DFT results

We ran r2SCAN+rVV10 on the reaction [C8H18O3P]* + Ru(tmm)(CO)3 → [C8H18O3P]Ru(tmm)(CO)2* + CO (Ru(tmm)(CO)3 = tricarbonyl(trimethylenemethane)ruthenium) at a full inhibitor layer of octylphosphonic acid (bound by OctPO3H2 + OH* → PC8H18O3* + H2O; 0.7 per nm²) on methylated amorphous SiO2 as a model for SiOCH, with 2.8 Si–CH3 nm⁻² and 1.4 OH nm⁻² (1.45 nm² periodic slab model) (remark: an unconfirmed saddle; one patch of a glass that a learned potential made; the slab may have a lower form) and found that its transition-state Bader charge of the reacting O atom is -1.51 e, its transition-state Bader charge of the reacting Ru atom is 0.88 e and its transition-state Bader charge of the reacting C atom is 1.15 e. When amorphous InGaZnO4 (quenching rate = 270 K/ps) with one O atom replaced by F (at an O position whose bonds measured 1.87 and 1.98 Å to Zn and 2.08 and 2.22 Å to In before the defect was created) is calculated with r²SCAN (remark: a learned potential made the glass; not checked against measurements; one site in one model; in a larger cell the conduction band may take its electrons; includes a lasting rearrangement of the glass), the (−/+) CTL below the CBM is -0.88 eV.